Computed values

a single In adatom on hydroxylated α-Al2O3(0001), with 15.3 bridging OH per nm², unreacted with the surface
functional: DFT-PBEsol
remark: the same calculation in r2SCAN+rVV10 missed its lab check
adsorption energy relative to the isolated gas-phase atom (positive = exothermic): 0.87 eV

gas-phase dissociative ionization e⁻ + ZnEt(NHMe) → Zn(NHMe)⁺ + C2H5 + 2 e⁻
functional: r2SCAN-D4//ωB97X-D3(BJ)
remark: not checked against measurements; a ground state's spin is unsure
E_th (thermochemical, 0 K): 10.39 eV